Compound & Case & Theory & Remark & Unrelaxed 0 → -1 transition level above the valence band of monolayer MoS2 [eV] & Franck-Condon relaxation energy in charge state -1 after the vertical transition from 0 [eV] & Unrelaxed -1 → 0 transition level above the valence band of monolayer MoS2 [eV] & Franck-Condon relaxation energy in charge state 0 after the vertical transition from -1 [eV] & ΔQ = (Σ mi ΔR_i²)^½ between charge states 0 and -1 [amu^½ Å] \\
\hline
an S vacancy near the interface of amorphous HfO2 on monolayer MoS2 & 1.5 Å into the monolayer MoS2 from interface 1, at a site bonded to 3 Mo & HSE06+D3(BJ) & one site in one model; a nearby site is lower; a lower state of another sort isn't counted; a broken-symmetry spin state; this method missed its lab check & 1.67 & 0.23 & 1.22 & 0.21 & 1.5 \\